First-principles data

trigonal Mo1 S2 Te2 W1 (P3m1, trigonal)
functional: rev-vdW-DF2
calculated gap between the highest occupied and lowest unoccupied levels: 0.191 eV

GaAs (P3m1), Fe substituting for Ga, 1 in 18
functional: GGA-PBEsol
remark: doubtful: the moment doesn't fit the electron count, so bands are partly filled on this k-mesh
calculated gap between the highest occupied and lowest unoccupied levels: 0.000 eV

Ge3Si5 (Pm), neutral Ge vacancy (site 1 of 3), 32-atom cell
functional: HSE06
calculated gap between the highest occupied and lowest unoccupied levels: 0.000 eV

monoclinic Hf1 O8 Si3 (C2/m, monoclinic), N replacing O (NO) (site 1 of 3), 6.25% N
functional: HSE06@PBE
calculated gap between the highest occupied and lowest unoccupied levels: 3.377 eV
net spin magnetisation per cell: 1 μ_B
largest single-site spin moment (m_max): 0.306 μ_B

wurtzite AlSb, Ge replacing Al (GeAl), 12.5% Ge
functional: GGA-PBE
calculated gap between the highest occupied and lowest unoccupied levels: 0.000 eV

hexagonal Ge2Sb2Te5 (P-3m1, trigonal), Sn replacing Sb (SnSb), 25% Sn
functional: rVV10
calculated gap between the highest occupied and lowest unoccupied levels: 0.000 eV

Zn2STe (R3m), Ga substituting for Zn (next to 3 S and 1 Te), 12.5% Ga
functional: PBE+D4+U
calculated gap between the highest occupied and lowest unoccupied levels: 0.000 eV

M'-YTaO4 (P2/c), N substituting for O (3-fold site), 12.5% N
functional: PBE0
calculated gap between the highest occupied and lowest unoccupied levels: 3.030 eV
net spin magnetisation per cell: 1 μ_B
largest single-site spin moment (m_max): 0.600 μ_B

monoclinic As3 P1 Ta4 (C2, monoclinic)
functional: PBE0+D3(BJ)
remark: doubtful
calculated gap between the highest occupied and lowest unoccupied levels: 0.868 eV

cubic Au2 Pb1 (Fd-3m, cubic), Bi replacing Pb (BiPb), 1 in 8
functional: GGA-PBEsol
calculated gap between the highest occupied and lowest unoccupied levels: 0.000 eV

Ge5Si (Cm), neutral Ge vacancy (next to 2 Ge and 2 Si), 30-atom cell
functional: GGA-PBE
calculated gap between the highest occupied and lowest unoccupied levels: 0.000 eV

In2YAlN4 (P3m1), neutral In vacancy (site 2 of 2), under +1.5% of biaxial strain in the (0001) plane (on the ordered crystal's own axes), 32-atom cell
functional: HSE03
calculated gap between the highest occupied and lowest unoccupied levels: 0.775 eV
net spin magnetisation per cell: 3 μ_B
largest single-site spin moment (m_max): 0.554 μ_B